HSE06 gives HfFeGa5 in P4/mmm, no. 123 (uniaxially strained by -3.6% along [100], zero transverse strain) (remark: without LO-TO splitting) a highest phonon wavenumber at q = 0 (without LO–TO splitting) of 343 cm⁻¹.
HSE06 predicts that Sc5GaN6 in P2/m, no. 10 has a calculated energy gap of 1.34 eV.